Q: What does transition-state theory on optB88-vdW//r2SCAN+rVV10 give for the reaction O-[C3H9Si]* + Hf(NO3)4 → O-Hf(NO3)3* + [C3H9Si]NO3 at a full inhibitor layer of (dimethylamino)trimethylsilane (bound by SiMe3(NMe2) + H* → SiC3H9* + C2H7N; 2.8 per nm²) on a-SiO2 slab with 4.1 surface OH per nm² (1.45 nm² cell, gas at 10 Pa) (remark: not checked against measurements; one patch of a glass that a learned potential made; the slab has a lower form; with estimated vibrations)?
A: The log10 of net reaction events per site per second at 150 °C, disregarding competing reactions is -15.7, the log10 of net reaction events per site per second at 250 °C, disregarding competing reactions is -13.2 and the log10 of net reaction events per site per second at 350 °C, disregarding competing reactions is -11.4.